Calculated properties

Calculations on Tb3SmCs4Se8 [R-3m] with r2SCAN+rVV10 shifted to the HSE06 gap yield an ordinary refractive index at 589 nm of 2.48 and a c-axis refractive index at 589 nm of 2.37. With r2SCAN+rVV10 shifted to the HSE06 gap, we obtain for C6H10CuN8O6 [P-1] a refractive index at 589 nm for light polarized at 29° to b of 1.48, a refractive index n for 589 nm light polarised at 34° to the c axis of 1.77 and a refractive index at 589 nm for light polarized at 45° to a of 1.81. Calculations on BiCdBF10 [P2_1/c] with r2SCAN shifted to the HSE06 gap yield a refractive index at 589 nm for light polarized at 9° to a of 1.53, a refractive index at 589 nm nearly normal to the ab plane of 1.54 and a refractive index along the b axis at 589 nm of 1.55. Calculations on C10H14B2Cl4N2O4Pd [P-1] with r2SCAN+rVV10 shifted to the HSE06 gap yield a refractive index at 589 nm for light polarized at 23° to b of 1.64, a refractive index n for 589 nm light polarised at 36° to the c axis of 1.90 and a refractive index at 589 nm for light polarized at 28° to a of 1.92. Calculations on AuAgSe4 [P2/c] with r2SCAN shifted to the HSE06 gap yield a refractive index at 589 nm nearly normal to the bc plane of 3.01, a refractive index along the b axis at 589 nm of 3.43 and a refractive index n for 589 nm light polarised at 7° to the c axis of 4.30. Calculations on Zn2MoO7Te [P2_1] with r2SCAN shifted to the HSE06 gap yield a refractive index along the b axis at 589 nm of 2.04, a refractive index n for 589 nm light polarised at 39° to the c axis of 2.04 and a refractive index at 589 nm for light polarized at 49° to a of 2.07. With r2SCAN+rVV10 shifted to the HSE06 gap, we obtain for C16H18RuS2 [P-1] a refractive index n for 589 nm light polarised at 39° to the c axis of 1.92, a refractive index at 589 nm for light polarized at 42° to b of 2.01 and a refractive index n for 589 nm light polarised at 51° to the c axis of 2.17. With r2SCAN+rVV10 shifted to the HSE06 gap, we obtain for RhF5 [C2/c] a refractive index at 589 nm for light polarized at 53° to a of 1.93, a refractive index along the b axis at 589 nm of 2.24 and a refractive index n for 589 nm light polarised at 30° to the c axis of 2.34. With r2SCAN shifted to the HSE06 gap, we obtain for KCu3F8 [C2/m] a refractive index at 589 nm for light polarized at 38° to a of 1.74, a refractive index along the b axis at 589 nm of 1.90 and a refractive index n for 589 nm light polarised at 44° to the c axis of 2.14. Calculations on FeCuNa2F7 [Cc] with r2SCAN+U shifted to the HSE06 gap yield a refractive index at 589 nm nearly normal to the ab plane of 1.46, a refractive index along the b axis at 589 nm of 1.48 and a refractive index at 589 nm for light polarized at 7° to a of 1.49. Calculations on ScHo2Na3Se6 [C2/m] with r2SCAN+rVV10 shifted to the HSE06 gap yield a n(589 nm, E ⊥ ab) of 2.43, a refractive index along the b axis at 589 nm of 2.65 and a refractive index for 589 nm light polarised parallel to the a-axis of 2.65. Calculations on NpPtPb2O6 [C2/m] with r2SCAN shifted to the HSE06 gap yield a refractive index n for 589 nm light polarised at 46° to the c axis of 2.77, a refractive index along the b axis at 589 nm of 2.84 and a refractive index at 589 nm for light polarized at 29° to a of 2.91. Calculations on AgFrF3 [I4/mcm] with r2SCAN shifted to the HSE06 gap yield an ordinary refractive index at 589 nm of 2.13 and a c-axis refractive index at 589 nm of 3.52. In experiments on NaAlW2O8 (orthorhombic), the refractive index is 1.658 (at 589 nm, least principal value) and the refractive index is 1.702 (at 589 nm, greatest principal value). Calculations on NaAlW2O8 [C2/c] with r2SCAN shifted to the HSE06 gap yield a refractive index for 589 nm light polarised parallel to the a-axis of 1.85, a refractive index along the b axis at 589 nm of 1.86 and a c-axis refractive index at 589 nm of 1.89. Calculations on Pu2CaCl8 [C2/m] with r2SCAN+rVV10 shifted to the HSE06 gap yield a refractive index n for 589 nm light polarised at 38° to the c axis of 1.77, a refractive index at 589 nm for light polarized at 39° to a of 1.82 and a refractive index along the b axis at 589 nm of 1.86. Calculations on C3H5KO4 [P2_1/c] with r2SCAN+rVV10 shifted to the HSE06 gap yield a refractive index at 589 nm for light polarized at 48° to a of 1.50, a refractive index n for 589 nm light polarised at 33° to the c axis of 1.59 and a refractive index along the b axis at 589 nm of 1.62. Calculations on NbGdBa2O6 double perovskite [I4/m] with r2SCAN shifted to the HSE06 gap yield an ordinary refractive index at 589 nm of 2.11 and a c-axis refractive index at 589 nm of 2.12. With r2SCAN+rVV10 shifted to the HSE06 gap, we obtain for RaDyAgTe3 [Cmcm] a refractive index for 589 nm light polarised parallel to the a-axis of 3.15, a refractive index along the b axis at 589 nm of 3.12 and a c-axis refractive index at 589 nm of 3.16. Calculations on PaAuFrTe3 [Cmcm] with r2SCAN+rVV10 shifted to the HSE06 gap yield a refractive index for 589 nm light polarised parallel to the a-axis of 3.04, a refractive index along the b axis at 589 nm of 2.73 and a c-axis refractive index at 589 nm of 2.95. With r2SCAN shifted to the HSE06 gap, we obtain for K2NaPuO5 [Immm] a refractive index for 589 nm light polarised parallel to the a-axis of 2.01, a refractive index along the b axis at 589 nm of 1.99 and a c-axis refractive index at 589 nm of 1.99. Calculations on MgSr2N2 [Ibam] with r2SCAN shifted to the HSE06 gap yield a refractive index for 589 nm light polarised parallel to the a-axis of 2.53, a refractive index along the b axis at 589 nm of 2.43 and a c-axis refractive index at 589 nm of 2.73. With r2SCAN shifted to the HSE06 gap, we obtain for Cr2PdKO8 [P-3] an ordinary refractive index at 589 nm of 2.25 and a c-axis refractive index at 589 nm of 2.45. Calculations on K5SnAs3 [P21/c] with r2SCAN+rVV10 shifted to the HSE06 gap yield a refractive index along the b axis at 589 nm of 2.79, a refractive index at 589 nm nearly normal to the ab plane of 3.28 and a refractive index at 589 nm for light polarized at 3° to a of 3.39. As measured, SbF3 (Ama2) has a refractive index of 1.667 (at 589 nm, greatest principal value). With r2SCAN+rVV10 shifted to the HSE06 gap, we obtain for SbF3 [Pnma] a refractive index for 589 nm light polarised parallel to the a-axis of 1.67, a refractive index along the b axis at 589 nm of 1.76 and a c-axis refractive index at 589 nm of 1.76. Calculations on C2H7N7 [Pnma] with r2SCAN+rVV10 shifted to the HSE06 gap yield a refractive index for 589 nm light polarised parallel to the a-axis of 1.71, a refractive index along the b axis at 589 nm of 1.44 and a c-axis refractive index at 589 nm of 1.70. With r2SCAN+rVV10 shifted to the HSE06 gap, we obtain for La2BaSe4 [Pnma] a refractive index for 589 nm light polarised parallel to the a-axis of 2.72, a refractive index along the b axis at 589 nm of 2.71 and a c-axis refractive index at 589 nm of 2.71. Calculations on Tl3Sc2PuSe6 [C2/m] with r2SCAN+rVV10 shifted to the HSE06 gap yield a refractive index n for 589 nm light polarised at 34° to the c axis of 3.24, a refractive index at 589 nm for light polarized at 35° to a of 3.27 and a refractive index at 589 nm for light polarized at 42° to b of 3.33. With r2SCAN+rVV10 shifted to the HSE06 gap, we obtain for LiPbYCl6 [P-31c] an ordinary refractive index at 589 nm of 1.92 and a c-axis refractive index at 589 nm of 1.91. Calculations on Mo4Y2BaO16 [C2/c] with r2SCAN shifted to the HSE06 gap yield a refractive index along the b axis at 589 nm of 2.12, a refractive index at 589 nm for light polarized at 42° to a of 2.13 and a refractive index n for 589 nm light polarised at 44° to the c axis of 2.14. With r2SCAN+rVV10 shifted to the HSE06 gap, we obtain for NbCs2Cl6 [I4/mmm] an ordinary refractive index at 589 nm of 1.85 and a c-axis refractive index at 589 nm of 1.88. Calculations on AlGa2Te3 [C2/m] with r2SCAN+rVV10 shifted to the HSE06 gap yield a refractive index n for 589 nm light polarised at 22° to the c axis of 3.20, a refractive index along the b axis at 589 nm of 3.28 and a refractive index at 589 nm for light polarized at 39° to a of 3.41. With r2SCAN+rVV10 shifted to the HSE06 gap, we obtain for GdHBr2 [P63/mmc] an ordinary refractive index at 589 nm of 2.11 and a c-axis refractive index at 589 nm of 2.04.